Calculated properties

## VSi$_2$ [P6$_2$22, hexagonal], substrate-free layer, 2.32 nm thick, parallel to the (0001) plane, 11 atomic layers thick, [11$\bar{2}$0] transport at 300 K, states projected onto atom-centered spheres
r2SCAN results
remark: magnetic here, unlike the bulk, perhaps spuriously
relative contribution of atomic layer 1 from the top (vanadium and silicon) to the ballistic conductance: 6.5 %
relative contribution of atomic layer 2 from the top (vanadium and silicon) to the ballistic conductance: 8.6 %
relative contribution of atomic layer 3 from the top (vanadium and silicon) to the ballistic conductance: 9.1 %
relative contribution of atomic layer 4 from the top (vanadium and silicon) to the ballistic conductance: 8.5 %
relative contribution of atomic layer 5 from the top (vanadium and silicon) to the ballistic conductance: 11.4 %
relative contribution of atomic layer 6 from the top (vanadium and silicon) to the ballistic conductance: 11.1 %

## TaN [Fm$\bar{3}$m, cubic], substrate-free layer, 2.2 nm thick, parallel to the (100) plane, 10 atomic layers thick, [011] transport at 300 K, states projected onto atom-centered spheres
r2SCAN results
relative contribution of atomic layer 7 from the top (tantalum and nitrogen) to the ballistic conductance: 8.7 %
relative contribution of atomic layer 8 from the top (tantalum and nitrogen) to the ballistic conductance: 9.5 %
relative contribution of atomic layer 9 from the top (tantalum and nitrogen) to the ballistic conductance: 11.4 %
relative contribution of atomic layer 10 from the top (tantalum and nitrogen) to the ballistic conductance: 10.9 %

## TiAl [P4/mmm], free-standing 1.28 nm diameter [100] nanowire, indices of the four-atom cell, 32 atoms per repeat, as Al16Ti16, 300 K, current along the wire, by projection on atomic spheres
r2SCAN results
remark: magnetic here, unlike the bulk, perhaps spuriously
ballistic conductance fraction at undercoordinated sites: 64.0 %

## WC [P-6m2], free-standing 0.71 nm thick (0001) film, 5 atomic layers, both faces W-terminated, with 6.8 O atoms/nm² adsorbed in an ordered layer on the top face, 300 K, current along [11-20], by projection on atomic spheres
r2SCAN results
relative contribution of adsorbed oxygen to the ballistic conductance: 2.1 %
fraction of the ballistic conductance carried by layer 1 from the top (W): 32.8 %
fraction of the ballistic conductance carried by layer 2 from the top (C): 1.8 %
fraction of the ballistic conductance carried by layer 3 from the top (W): 21.9 %
fraction of the ballistic conductance carried by layer 4 from the top (C): 4.2 %
fraction of the ballistic conductance carried by layer 5 from the top (W): 37.2 %

## TiSi2 [Cmcm], free-standing 1.78 nm thick (001) film, 10 atomic layers, 300 K, current along [100], by projection on atomic spheres
r2SCAN results
relative contribution of atomic layer 1 from the top (titanium and silicon) to the ballistic conductance: 10.5 %
relative contribution of atomic layer 2 from the top (titanium and silicon) to the ballistic conductance: 10.3 %
relative contribution of atomic layer 3 from the top (titanium and silicon) to the ballistic conductance: 9.6 %
relative contribution of atomic layer 4 from the top (titanium and silicon) to the ballistic conductance: 10.3 %
relative contribution of atomic layer 5 from the top (titanium and silicon) to the ballistic conductance: 9.3 %

## TaAs [I4$_1$md, tetragonal], substrate-free layer, 2.93 nm thick, parallel to the (001) plane, asymmetric slab of 20 atomic layers, Ta-terminated top surface, T = 300 K, transport along the lower-conductance in-plane <100> direction, projected onto atomic spheres
r2SCAN results
remark: magnetic here, unlike the bulk, perhaps spuriously
fraction of the ballistic conductance carried by layer 13 from the top (Ta): 4.6 %
fraction of the ballistic conductance carried by layer 14 from the top (As): 1.2 %
fraction of the ballistic conductance carried by layer 15 from the top (Ta): 6.7 %
fraction of the ballistic conductance carried by layer 16 from the top (As): 1.1 %
fraction of the ballistic conductance carried by layer 17 from the top (Ta): 6.3 %
fraction of the ballistic conductance carried by layer 18 from the top (As): 1.8 %

## Os$_2$Al$_3$ [I4/mmm, tetragonal], substrate-free layer, 3.09 nm thick, parallel to the (101) plane, atomic layers: 51, termination: Al on both faces, as-cut spacing to next Al layer: 0.59 Å, temperature: 300 K, transport direction: [010], projection: atomic spheres
r2SCAN results
remark: magnetic here, unlike the bulk, perhaps spuriously; functionals differ widely on its moments
fraction of the ballistic conductance carried by layer 25 from the top (Al): 0.4 %
fraction of the ballistic conductance carried by layer 26 from the top (Al): 0.2 %
fraction of the ballistic conductance carried by layer 27 from the top (Al): 0.4 %
fraction of the ballistic conductance carried by layer 28 from the top (Os): 4.8 %
fraction of the ballistic conductance carried by layer 29 from the top (Os): 5.0 %
fraction of the ballistic conductance carried by layer 30 from the top (Al): 0.4 %

## PdSi [Pnma], free-standing 0.73 nm diameter [100] nanowire, 16 atoms per repeat, as Pd8Si8, 300 K, current along the wire, by projection on atomic spheres
r2SCAN results
remark: partly reconstructed from the ideal cut
ballistic conductance fraction at undercoordinated sites: 97.0 %

## TaSi$_2$ [P6$_2$22, hexagonal], substrate-free layer, 0.43 nm thick, parallel to the (10$\bar{1}$1) plane, atomic layers: 11, termination: Si on both faces, as-cut spacing to next Si layer: 0.67 Å, temperature: 300 K, transport direction: [1$\bar{2}$10], projection: atomic spheres
r2SCAN results
remark: magnetic here, unlike the bulk, perhaps spuriously; functionals differ widely on its moments; very sensitive to the Fermi level
fraction of the ballistic conductance carried by layer 1 from the top (Si): 3.3 %
fraction of the ballistic conductance carried by layer 2 from the top (Si): 5.6 %
fraction of the ballistic conductance carried by layer 3 from the top (Si): 3.2 %
fraction of the ballistic conductance carried by layer 4 from the top (Si): 5.0 %
fraction of the ballistic conductance carried by layer 5 from the top (Ta): 19.1 %
fraction of the ballistic conductance carried by layer 6 from the top (Ta): 25.2 %

## Nb3Al [Pm-3n], free-standing 0.72 nm thick (100) film, 5 atomic layers, both faces Al/Nb-terminated, 300 K, current along the more conductive in-plane <100> axis, by projection on atomic spheres
r2SCAN results
remark: magnetic here, unlike the bulk, perhaps spuriously; functionals differ widely on its moments
relative contribution of atomic layer 1 from the top (aluminum and niobium) to the ballistic conductance: 24.2 %
fraction of the ballistic conductance carried by layer 2 from the top (Nb): 15.4 %
relative contribution of atomic layer 3 from the top (aluminum and niobium) to the ballistic conductance: 20.9 %

## MoP [P$\bar{6}$m2, hexagonal], substrate-free layer, 3.02 nm thick, parallel to the (0001) plane, 19 atomic layers thick, Mo-terminated top and bottom, top side covered with 5.5 ordered N adatoms per nm², current in the [11$\bar{2}$0] direction at 300 K, site-projected within atomic spheres
r2SCAN results
fraction of the ballistic conductance carried by layer 18 from the top (P): 0.4 %
fraction of the ballistic conductance carried by layer 19 from the top (Mo): 11.1 %

## Pt$_2$Si [I4/mmm, tetragonal], substrate-free layer, 1.65 nm thick, parallel to the (101) plane, atomic layers: 15, termination: Pt on Si (both surfaces), as-cut outer layer spacing: 0.82 Å, temperature: 300 K, current direction: [010], projection: atomic spheres
r2SCAN results
fraction of the ballistic conductance carried by layer 7 from the top (Pt): 9.2 %
fraction of the ballistic conductance carried by layer 8 from the top (Si): 1.8 %

## Al$_3$Ir [P6$_3$/mmc, hexagonal], substrate-free layer, 1.94 nm thick, parallel to the (10$\bar{1}$0) plane, 16 atomic layers, Al-terminated on both sides, T = 300 K, transport along [1$\bar{2}$10], projected onto atomic spheres
r2SCAN results
remark: partly reconstructed from the ideal cut
fraction of the ballistic conductance carried by layer 7 from the top (Al): 1.2 %
relative contribution of atomic layer 8 from the top (aluminum and iridium) to the ballistic conductance: 4.7 %

## Mo$_3$Si [Pm$\bar{3}$n, cubic], substrate-free layer, 0.74 nm thick, parallel to the (111) plane, 11 atomic layers, Si-terminated on both sides, T = 300 K, transport along [10$\bar{1}$], projected onto atomic spheres
r2SCAN results
fraction of the ballistic conductance carried by layer 7 from the top (Si): 0.3 %
fraction of the ballistic conductance carried by layer 8 from the top (Mo): 12.0 %
fraction of the ballistic conductance carried by layer 9 from the top (Si): 0.6 %
fraction of the ballistic conductance carried by layer 10 from the top (Mo): 27.0 %
fraction of the ballistic conductance carried by layer 11 from the top (Si): 1.3 %

## WSi$_2$ [I4/mmm, tetragonal], suspended 2.04 nm diameter [100]-oriented nanowire, 78 atoms/cell, cell formula W$_{26}$Si$_{52}$, 300 K, I ∥ wire axis, site-projected within atomic spheres
r2SCAN results
remark: magnetic here, unlike the bulk, perhaps spuriously; functionals differ widely on its moments; its moments gain little, and may vanish with more k-points
ballistic conductance fraction at undercoordinated sites: 63.0 %

## NiSi [Pnma], free-standing 1.11 nm thick (001) film, 16 atomic layers, both faces Si-terminated and cut 0.59 Å above the next Ni layer, with 5.9 N atoms/nm² adsorbed in an ordered layer on the top face, 300 K, current along [010], by projection on atomic spheres
r2SCAN results
fraction of the ballistic conductance carried by layer 12 from the top (Si): 1.8 %
fraction of the ballistic conductance carried by layer 13 from the top (Si): 1.7 %
fraction of the ballistic conductance carried by layer 14 from the top (Ni): 8.1 %
fraction of the ballistic conductance carried by layer 15 from the top (Ni): 10.2 %
fraction of the ballistic conductance carried by layer 16 from the top (Si): 4.1 %